TiNbO4 (100) surface (I-4m2, no. 119), slab thickness = 5.9 Å | r2SCAN | specific surface energy: 0.90 J/m²
Li2GeWO6 (11-20) surface (R-3, no. 148), slab thickness = 7.6 Å | PBE | average nearest-neighbor distance: 1.852 Å | extent of the slab's atomic coordinates along the surface normal: 8.277 Å | minimum nearest-neighbour distance: 1.736 Å
Zr2SSe2Te (P3m1) | rVV10 | length of lattice vector a: 3.759 Å | c: 13.10 Å
Pt3SSe5, Sb substituting for S in a sheet, 1 in 4 | LDA (remark: doubtful: it includes the strain energy of another functional's geometry) | substitution energy: 1.41 eV
CoNiCuSn (P21/m) | r2SCAN | N(E) within ~0.2 eV of E_F: 0.594 states/eV per atom | electron spin polarization in an energy window around E_F: -31.28 % | largest on-site spin moment: 1.709 Bohr magnetons
Mn2Fe2Pt5Ni7 (P2, no. 3) | r2SCAN | net spin moment: 1.35 μ_B/atom
AgNO2 (Imm2, no. 44), free-standing 2D crystal, 2 monolayers | PBE0@PBE | calculated bandgap energy: 3.24 eV
ordered CdS0.5Te0.5 (P-4m2, no. 115), As on the Te site (As_Te), 1 of 8 replaced | PW91 (remark: doubtful: it includes the strain energy of another functional's geometry) | substitution energy: 1.38 eV
ordered ZnTe0.5Se0.5 (P-4m2, no. 115), neutral antisite Zn on the Te sublattice (Zn_Te), pure-element reservoirs, 32-atom supercell | PBEsol | E_form: 2.75 eV
Zr2AlN MAX phase, neutral antisite Al on the N sublattice (Al_N), simulation box of 32 atoms | PBEsol | N(E) within ~0.4 eV of E_F: 0.402 states/eV per atom
wolframite-type ScTaO4 (001) surface, slab thickness = 10.2 Å | LDA (remark: doubtful: it includes the strain energy of another functional's geometry) | specific surface energy: 1.65 J/m²
TiCo2Mn (110) surface (Fm-3m, no. 225), slab thickness = 8.0 Å | revPBE (remark: doubtful) | work function Φ: 3.98 eV